Calculations on the reaction N-H* + RuO4 → N-RuO3(OH)* (with one of the surface's N pulled off it and onto the Ru in the product's settled form) on aminated monoclinic HfO2(001), with 3.8 bridging NH2 and 3.8 bridging OH per nm² (1.06 nm² cell, gas at 10 Pa) with transition-state theory on rev-vdW-DF2//r2SCAN+rVV10 (remark: this method missed its lab check on sticking probabilities; includes a rearrangement of the surface; the product can fall back, so it assumes a further step that takes 1 s; the slab has a lower form) yield a lg(r_net / s⁻¹) per site, competing pathways excluded, T = 150 °C of -9.0, a lg(r_net / s⁻¹) per site, competing pathways excluded, T = 250 °C of -7.2, a lg(r_net / s⁻¹) per site, competing pathways excluded, T = 350 °C of -7.2 and a lg(r_net / s⁻¹) per site, competing pathways excluded, T = 450 °C of -7.8.
Calculations on the reaction Mo(PhEt)2 → Mo(PhEt)* + PhEt (Mo(PhEt)2 = bis(ethylbenzene)molybdenum) on (101) face of α-cristobalite (SiO₂) bearing 4.9 single silanol groups per square nanometer (1.63 nm² surface unit cell, gas-phase pressure of 10 Pa) with transition-state theory on r2SCAN+rVV10 (remark: this method missed its lab check on sticking probabilities; a lower path may exist; the products lie above the transition state) yield a base-10 logarithm of the Arrhenius A factor for reaction from the adsorbed precursor state in s⁻¹ at 250 °C of 12.5 and a log10 of the rate constant from the adsorbed state in s⁻¹ at 250 °C of -10.9.
With transition-state theory on rev-vdW-DF2//r2SCAN+rVV10, we obtain for the reaction [C8H17S]* + MoO2Cl2 → Cl* + [C8H17S]MoO2Cl* at a full inhibitor layer of 1-octanethiol (bound by OctSH → C8H17S* + ½ H2; 5.6 per nm²), less one molecule per cell, on clean TiN (100) facet (1.78 nm² surface unit cell, gas-phase pressure of 10 Pa) (remark: not checked against measurements; from a constrained structure, not a true saddle; the reference layer relaxed to a lower form; the top may be a constrained point on the way into the layer; the top of the way in, as none of the reaction's own was located; with estimated vibrations) an activation energy of the reaction from the adsorbed state, from the local Arrhenius slope at 400 °C of 0.60 eV, a log10 of the rate constant from the adsorbed state in s⁻¹ at 400 °C of 7.7 and a log10 γ (γ = reaction probability per collision) at 400 °C of -6.9.
Calculations on the reaction Hf(NMe2)4 → Hf(NMe2)3* + NMe2* (Hf(NMe2)4 = tetrakis(dimethylamido)hafnium) on Ru(0001) precovered with one monolayer of H in threefold fcc hollows (simulation cell cross-section 1.01 nm²) with rev-vdW-DF2//r2SCAN+rVV10 (remark: not checked against measurements) yield a reaction energy with the products still adsorbed, referenced to the separated reactants of -0.41 eV.
Calculations on the reaction Si(OH)(OtBu)3 → Si(OH)(OtBu)2* + OtBu* (Si(OH)(OtBu)3 = tris(tert-butoxy)(hydroxy)silane) at a full inhibitor layer of butanethiol (bound by BuSH → C4H9S* + ½ H2; 6.1 per nm²) on clean W(110) (simulation cell cross-section 1.48 nm²) with rev-vdW-DF2//r2SCAN+rVV10 (remark: not checked against measurements; a surface atom is drawn up, over an unknown barrier; from a constrained structure, not a true saddle) yield a ΔE‡ relative to the separated reactants of 12.67 eV, a barrier height measured from the adsorbed state of 13.22 eV and a TS energy on the inhibited surface relative to that on the uninhibited surface, each at its best site of 14.16 eV.
With optB88-vdW//r2SCAN+rVV10, we obtain for bis(2,4-dimethylpentadienyl)ruthenium adsorbed on a full inhibitor layer of aniline (bound by aniline → C6H6N* + ½ H2; 5.4 per nm²) on clean Cu(111) (simulation cell cross-section 1.48 nm²) (remark: not checked against measurements) a molecular adsorption energy (negative if bound) of -0.67 eV.